Simulation summary

[HSE06, of the electrons alone, at long wavelengths] LuLiO₂ [R-3m]: optical birefringence = 0.178, refractive index = 1.872
[r2SCAN+rVV10] SiO(SO3) [P21/c]: formation energy = -1.97 eV per atom